Computed values

DFT-r2SCAN gives AuNScY2 (P4/mmm) a number of 4d electrons per yttrium atom in filled states of 2.0, an occupied Y 4d band centre relative to EF of -2.35 eV, a number of 3d electrons per scandium atom in filled states of 1.6, an occupied Sc 3d band centre relative to EF of -2.32 eV, a number of 5d electrons per gold atom in filled states of 9.5 and an occupied Au 5d band centre relative to EF of -4.63 eV. DFT-r2SCAN gives AsHNiSr (P4/nmm) a number of 1s electrons per hydrogen atom in filled states of 1.6 and an occupied H 1s band centre relative to EF of -3.19 eV. r2SCAN+rVV10 predicts that C9H6BrNO (C2/c) has a number of 2p electrons per carbon atom in filled states of 2.7, a barycentre of the filled part of the C 2p band referenced to the valence band edge Ev of -5.41 eV, a number of 1s electrons per hydrogen atom in filled states of 0.7, a barycentre of the filled part of the H 1s band referenced to the valence band edge Ev of -6.58 eV, a number of 2p electrons per oxygen atom in filled states of 4.7 and a barycentre of the filled part of the O 2p band referenced to the valence band edge Ev of -4.97 eV. r2SCAN+rVV10 predicts that Cl4HgSnTl2 (C2/m) has a number of 6s electrons per thallium atom in filled states of 1.9, a barycentre of the filled part of the Tl 6s band referenced to the valence band edge Ev of -4.15 eV, a number of 6p electrons per thallium atom in filled states of 0.9, a number of 5d electrons per mercury atom in filled states of 10, a barycentre of the filled part of the Hg 5d band referenced to the valence band edge Ev of -5.45 eV and a number of 5s electrons per tin atom in filled states of 1.9. DFT-r2SCAN predicts that CeOs4P12 (Im-3) has a number of 5d electrons per cerium atom in filled states of 2.2, a barycentre of the filled part of the Ce 5d band referenced to the valence band edge Ev of -4.33 eV, a number of 4f electrons per cerium atom in filled states of 1.2, a barycentre of the filled part of the Ce 4f band referenced to the valence band edge Ev of -0.95 eV, a number of 5d electrons per osmium atom in filled states of 7.1 and a barycentre of the filled part of the Os 5d band referenced to the valence band edge Ev of -2.75 eV. DFT-r2SCAN predicts that AgBaF6Ir (P312) has a number of 2p electrons per fluorine atom in filled states of 5.6 and a barycentre of the filled part of the F 2p band referenced to the valence band edge Ev of -5.10 eV. DFT-r2SCAN predicts that Sr10Mg5W2Mo3O30 (C2/m) has a number of 5d electrons per tungsten atom in filled states of 3.1, a barycentre of the filled part of the W 5d band referenced to the valence band edge Ev of -4.19 eV, a number of 4d electrons per molybdenum atom in filled states of 3.3, a barycentre of the filled part of the Mo 4d band referenced to the valence band edge Ev of -4.20 eV, a number of 2p electrons per oxygen atom in filled states of 5.1 and a barycentre of the filled part of the O 2p band referenced to the valence band edge Ev of -2.04 eV. DFT-r2SCAN predicts that YNi4Ga6 (P-6m2) has a number of 4p electrons per gallium atom in filled states of 2.2 and an occupied Ga 4p band centre relative to EF of -4.09 eV. r2SCAN+rVV10 gives Rb2SiS3 (C2/m) a number of 4p electrons per rubidium atom in filled states of 6.0, a barycentre of the filled part of the Rb 4p band referenced to the valence band edge Ev of -9.96 eV, a number of 3p electrons per silicon atom in filled states of 2.2, a number of 3p electrons per sulfur atom in filled states of 4.9 and a barycentre of the filled part of the S 3p band referenced to the valence band edge Ev of -1.66 eV. DFT-r2SCAN predicts that RbTl4F12 (Im-3m) has a number of 2p electrons per fluorine atom in filled states of 5.6 and an occupied F 2p band centre relative to EF of -4.44 eV. DFT-r2SCAN predicts that Al3AuCa3 (C2/m) has a number of 5d electrons per gold atom in filled states of 9.7, an occupied Au 5d band centre relative to EF of -5.22 eV, a number of 3p electrons per aluminum atom in filled states of 2.9 and an occupied Al 3p band centre relative to EF of -1.82 eV. DFT-r2SCAN predicts that distrontium silicate (P21/m) has a number of 3p electrons per silicon atom in filled states of 0.9, a barycentre of the filled part of the Si 3p band referenced to the valence band edge Ev of -3.31 eV, a number of 2p electrons per oxygen atom in filled states of 5.2 and a barycentre of the filled part of the O 2p band referenced to the valence band edge Ev of -1.76 eV. DFT-r2SCAN predicts that MnFeRhSi (F-43m) has a number of 3p electrons per silicon atom in filled states of 3.0 and an occupied Si 3p band centre relative to EF of -4.71 eV. DFT-r2SCAN predicts that Ce2N4W (I4/mmm) has a number of 2p electrons per nitrogen atom in filled states of 4.0 and an occupied N 2p band centre relative to EF of -3.52 eV. DFT-r2SCAN predicts that AlB2-type terbium diboride has a number of 5d electrons per terbium atom in filled states of 2.0, an occupied Tb 5d band centre relative to EF of -2.77 eV, a number of 2p electrons per boron atom in filled states of 2.4 and an occupied B 2p band centre relative to EF of -2.84 eV. DFT-r2SCAN gives Ag3La5 (P63/mcm) a number of 5d electrons per lanthanum atom in filled states of 2.3, an occupied La 5d band centre relative to EF of -1.24 eV, a number of 4f electrons per lanthanum atom in filled states of 0.1, an occupied La 4f band centre relative to EF of -1.24 eV, a number of 4d electrons per silver atom in filled states of 9.7 and an occupied Ag 4d band centre relative to EF of -5.23 eV. DFT-r2SCAN gives Mg15Sb (P-6m2) a number of 5s electrons per antimony atom in filled states of 1.9, an occupied Sb 5s band centre relative to EF of -9.75 eV, a number of 5p electrons per antimony atom in filled states of 4.7 and an occupied Sb 5p band centre relative to EF of -3.42 eV. DFT-r2SCAN gives YMg14Zr (Pm) a number of 4d electrons per yttrium atom in filled states of 2.9, an occupied Y 4d band centre relative to EF of -1.33 eV, a number of 4d electrons per zirconium atom in filled states of 3.7 and an occupied Zr 4d band centre relative to EF of -1.14 eV. r2SCAN+rVV10 predicts that K2HfBr6 (P21/c) has a number of 3p electrons per potassium atom in filled states of 6.0, a barycentre of the filled part of the K 3p band referenced to the valence band edge Ev of -11.80 eV, a number of 5d electrons per hafnium atom in filled states of 2.5, a number of 4p electrons per bromine atom in filled states of 5.5 and a barycentre of the filled part of the Br 4p band referenced to the valence band edge Ev of -1.24 eV. r2SCAN+rVV10 gives C15H12N4O (P-1) a number of 2p electrons per carbon atom in filled states of 2.7, a barycentre of the filled part of the C 2p band referenced to the valence band edge Ev of -5.10 eV, a number of 1s electrons per hydrogen atom in filled states of 0.7, a barycentre of the filled part of the H 1s band referenced to the valence band edge Ev of -5.73 eV, a number of 2p electrons per oxygen atom in filled states of 4.1 and a barycentre of the filled part of the O 2p band referenced to the valence band edge Ev of -4.79 eV. DFT-r2SCAN predicts that Sr2AgIn2 (Amm2) has a number of 4d electrons per silver atom in filled states of 9.9, an occupied Ag 4d band centre relative to EF of -4.94 eV, a number of 5s electrons per indium atom in filled states of 1.5, an occupied In 5s band centre relative to EF of -5.26 eV, a number of 5p electrons per indium atom in filled states of 2.8 and an occupied In 5p band centre relative to EF of -1.46 eV. DFT-r2SCAN predicts that GaInMgY (Pmmm) has a number of 4s electrons per gallium atom in filled states of 1.3, an occupied Ga 4s band centre relative to EF of -6.06 eV, a number of 4p electrons per gallium atom in filled states of 2.4 and an occupied Ga 4p band centre relative to EF of -2.30 eV. DFT-r2SCAN gives CuScSe2 (P2/m) a number of 3d electrons per copper atom in filled states of 9.7, a barycentre of the filled part of the Cu 3d band referenced to the valence band edge Ev of -2.33 eV, a number of 3d electrons per scandium atom in filled states of 1.7, a number of 4p electrons per selenium atom in filled states of 4.8 and a barycentre of the filled part of the Se 4p band referenced to the valence band edge Ev of -3.48 eV. DFT-r2SCAN predicts that Y2SnN (R-3m) has a number of 2p electrons per nitrogen atom in filled states of 4.1 and an occupied N 2p band centre relative to EF of -3.82 eV.